DFT results

Compound	Space group	Case	Functional	Result
VAl2Mo2C5	R3m	-	r²SCAN	density 6.062 g/cm³; mean distance to the nearest neighbour 2.112 Å; lattice constant a 3.000 Å; lattice constant c 37.62 Å; mean distance from the V site to its 6 nearest neighbours 2.087 Å
CoMn2Ni6	C2/m	-	GGA-PBEsol	density 9.005 g/cm³; mean distance to the nearest neighbour 2.440 Å; lattice constant a 10.60 Å; lattice constant b 3.446 Å; lattice constant c 5.554 Å; β of the conventional cell 108.7 °
KInC2O6	R-3	-	r²SCAN	density 3.443 g/cm³; mean distance to the nearest neighbour 1.519 Å; lattice constant a 4.977 Å; lattice constant c 18.47 Å; mean distance from the In site to its 6 nearest neighbours 2.158 Å
Mg2HfTiN4	P-1	P-1-ordered	HSE	density 6.612 g/cm³; lattice constant a 6.169 Å; lattice constant b 6.175 Å; lattice constant c 6.900 Å
Si2SO3	P1	P1 site ordering, fraction of unlike pairs = 42%	HSE	density 2.232 g/cm³; mean distance to the nearest neighbour 1.698 Å; lattice constant a 4.903 Å; lattice constant b 5.275 Å; lattice constant c 9.295 Å
Pb6IrO	P-31m	-	r²SCAN	density 11.26 g/cm³; mean distance to the nearest neighbour 2.611 Å; lattice constant a 5.965 Å; lattice constant c 6.946 Å; mean distance from the Pb site to its 2 nearest neighbours 2.659 Å
Co2Ga2Sn	P-3m1	-	GGA-PBEsol	density 8.523 g/cm³; mean distance to the nearest neighbour 2.406 Å; lattice constant a 4.173 Å; lattice constant c 4.858 Å; mean distance from the Co site to its 11 nearest neighbours 2.605 Å
Hf3ZrS6Se2	C2/m	-	r2SCAN+rVV10	density 5.827 g/cm³; mean distance to the nearest neighbour 2.558 Å; lattice constant a 24.73 Å; lattice constant b 3.668 Å; lattice constant c 6.349 Å; β of the conventional cell 104.8 °
CsLiTeSe	P3m1	-	HSE	density 3.891 g/cm³; mean distance to the nearest neighbour 2.920 Å; lattice constant a 4.838 Å; lattice constant c 7.294 Å; mean distance from the Li site to its 6 nearest neighbours 3.071 Å
Zr3Ru2Cu	P4/mmm	-	r²SCAN	density 8.607 g/cm³; mean distance to the nearest neighbour 2.820 Å; lattice constant a 3.248 Å; lattice constant c 9.861 Å; mean distance from the Ru site to its 8 nearest neighbours 2.821 Å
SrPbSSe	R3m	-	GGA-PBEsol	density 6.054 g/cm³; mean distance to the nearest neighbour 3.000 Å; lattice constant a 4.280 Å; lattice constant c 21.05 Å; mean distance from the Pb site to its 6 nearest neighbours 3.035 Å
Zn3STe2	P1	-	GGA-PBEsol	density 5.970 g/cm³; mean distance to the nearest neighbour 2.459 Å; lattice constant a 4.131 Å; lattice constant b 7.052 Å; lattice constant c 10.08 Å
CrMnAl2	P4/mmm	-	GGA-PBEsol	density 5.176 g/cm³; mean distance to the nearest neighbour 2.608 Å; lattice constant a 2.650 Å; lattice constant c 7.349 Å; mean distance from the Cr site to its 12 nearest neighbours 2.654 Å
Lu3NiGa2Mg3	P-62m	-	r²SCAN	density 7.158 g/cm³; mean distance to the nearest neighbour 2.792 Å; lattice constant a 7.168 Å; lattice constant c 4.150 Å; mean distance from the Mg site to its 6 nearest neighbours 2.815 Å
Sr3Ru2Se7	I4/mmm	-	r²SCAN	density 5.698 g/cm³; mean distance to the nearest neighbour 2.689 Å; lattice constant a 4.669 Å; lattice constant c 27.21 Å; mean distance from the Se site to its first shell of neighbours 2.570 Å
Mg3Al2S6	R3	-	HSE	density 2.094 g/cm³; mean distance to the nearest neighbour 2.294 Å; lattice constant a 6.859 Å; lattice constant c 18.64 Å; mean distance from the S site to its first shell of neighbours 2.370 Å
Y3Pt4As4	Immm	-	r²SCAN	density 10.31 g/cm³; mean distance to the nearest neighbour 2.587 Å; lattice constant a 4.025 Å; lattice constant b 4.294 Å; lattice constant c 25.10 Å; mean distance from the Pt site to its first shell of neighbours 2.515 Å
WAlSe4	Pmmm	-	r²SCAN	density 6.602 g/cm³; mean distance to the nearest neighbour 2.499 Å; lattice constant a 3.628 Å; lattice constant b 8.515 Å; lattice constant c 8.577 Å; mean distance from the Se site to its 3 nearest neighbours 2.518 Å
Zr6GaSi	P-6m2	-	r²SCAN	density 6.609 g/cm³; mean distance to the nearest neighbour 2.976 Å; lattice constant a 6.116 Å; lattice constant c 5.005 Å; mean distance from the Zr site to its 12 nearest neighbours 3.066 Å
Al3BN2Sb2	Pm	-	r2SCAN+D3(BJ)	density 4.558 g/cm³; mean distance to the nearest neighbour 1.980 Å; lattice constant a 4.982 Å; lattice constant b 2.861 Å; lattice constant c 9.308 Å; β of the conventional cell 94.02 °
ScNbMn4	P4/mmm	-	GGA-PBEsol	density 7.499 g/cm³; mean distance to the nearest neighbour 2.423 Å; lattice constant a 2.756 Å; lattice constant c 10.43 Å; mean distance from the Nb site to its 14 nearest neighbours 2.827 Å
YSn2	P6/mmm	-	r²SCAN	density 6.721 g/cm³; mean distance to the nearest neighbour 3.147 Å; lattice constant a 5.247 Å; lattice constant c 3.382 Å; mean distance from the Sn site to its 3 nearest neighbours 3.029 Å
Hf2ZrNbO8	P-42m	-	r²SCAN	density 8.453 g/cm³; mean distance to the nearest neighbour 2.034 Å; lattice constant a 5.054 Å; lattice constant c 5.145 Å; mean distance from the Nb site to its 4 nearest neighbours 1.983 Å
PbGeSO6	P312	-	r²SCAN	density 6.265 g/cm³; mean distance to the nearest neighbour 1.801 Å; lattice constant a 4.774 Å; lattice constant c 5.478 Å; mean distance from the S site to its 6 nearest neighbours 1.684 Å
HfTa3Zr4	Cmmm	-	r²SCAN	density 10.76 g/cm³; mean distance to the nearest neighbour 2.954 Å; lattice constant a 7.074 Å; lattice constant b 13.85 Å; lattice constant c 3.420 Å; mean distance from the Zr site to its 14 nearest neighbours 3.214 Å
Co5Ni3Ag2	Amm2	-	GGA-PBEsol	density 9.711 g/cm³; mean distance to the nearest neighbour 2.459 Å; lattice constant a 4.101 Å; lattice constant b 2.550 Å; lattice constant c 22.45 Å; mean distance from the Ag site to its 12 nearest neighbours 2.592 Å
Ta2TiGe3C6	P3m1	-	r²SCAN	density 7.481 g/cm³; mean distance to the nearest neighbour 2.014 Å; lattice constant a 3.289 Å; lattice constant c 16.58 Å; mean distance from the Ge site to its 4 nearest neighbours 2.007 Å
CoGa2S4	P-3m1	-	rVV10	density 3.937 g/cm³; mean distance to the nearest neighbour 2.312 Å; lattice constant a 3.641 Å; lattice constant c 12.00 Å; mean distance from the Co site to its 6 nearest neighbours 2.375 Å
AlB3N3P	P-6m2	-	r2SCAN+rVV10	density 1.970 g/cm³; mean distance to the nearest neighbour 1.775 Å; lattice constant a 3.074 Å; lattice constant c 13.64 Å; mean distance from the P site to its 3 nearest neighbours 1.775 Å
Hf4VSSe9	P3m1	-	r2SCAN+D3(BJ)	density 6.964 g/cm³; mean distance to the nearest neighbour 2.619 Å; lattice constant a 3.697 Å; lattice constant c 30.37 Å; mean distance from the V site to its 6 nearest neighbours 2.508 Å
Zn5SnS5Se	Pm	-	GGA-PBEsol	density 4.458 g/cm³; mean distance to the nearest neighbour 2.344 Å; lattice constant a 6.666 Å; lattice constant b 3.847 Å; lattice constant c 10.15 Å; β of the conventional cell 101.6 °
BaPbBi2	Cmcm	-	r²SCAN	density 8.604 g/cm³; mean distance to the nearest neighbour 3.294 Å; lattice constant a 5.001 Å; lattice constant b 12.86 Å; lattice constant c 9.153 Å; mean distance from the Pb site to its 9 nearest neighbours 3.510 Å